Simulation summary

A Nb-on-Al substitution in sapphire (Al2O3) (charge 0, spin 1, about C3 symmetry, nucleus: Al with 6 O at 1.84 to 1.98 Å, 3.57 Å from the atom with the most spin, mean of 3 alike) was studied in PBEsol on HSE06 geometries (remark: the sign means little, as η is near 1), where its ²⁷Al nuclear quadrupole coupling constant (NQCC) equals 2.27 MHz.
Within DD-PBE0 on HSE06 geometries, a pair made of a Ga-on-Al substitution and an Al monovacancy in AlN (charge -1, spin 1, about C1 symmetry, nucleus: Al with 4 N at 1.87 to 1.90 Å, 1.87 Å from the atom with the most spin) is found to have a ²⁷Al nuclear quadrupole coupling constant (NQCC) of 3.82 MHz and an integrated spin magnetization in the atom's Voronoi volume of 0.000 electrons.